| crystal | functional | remark | result |
|---|---|---|---|
| Al(CH3)3Cl(a) + RuCl3(a) → Al(CH3)2Cl(a) + Ru(CH3)Cl3(a) on a Ru(0001) surface | harmonic transition-state theory on r2SCAN+rVV10//rev-vdW-DF2 | the same calculation in rev-vdW-DF2 missed its lab check on barriers; a bond is so stretched that an adsorbate may be little more than its pieces; the barrier may be far too high, as the path may not begin at the reactant's lowest pose; the path may not begin at the reactant's pose; only an estimate, as no saddle converged | log10 of the forward rate constant in s⁻¹ (200 °C, per site at unit coverages) -2.9; log10 of the forward rate constant in s⁻¹ (300 °C, per site at unit coverages) 0.1; log10 of the forward rate constant in s⁻¹ (400 °C, per site at unit coverages) 2.2 |
| the reaction CH3CH2CH2* → CH3CHCH2* + H* on Mo(110) | harmonic transition-state theory on r2SCAN+rVV10//rev-vdW-DF2 | the same calculation in rev-vdW-DF2 missed its lab check on barriers | log10 of the forward rate constant in s⁻¹ (200 °C) 11.2; log10 of the forward rate constant in s⁻¹ (300 °C) 11.5; log10 of the forward rate constant in s⁻¹ (400 °C) 11.8; log10 of the backward rate constant in s⁻¹ (300 °C, per site at unit coverages) 5.7 |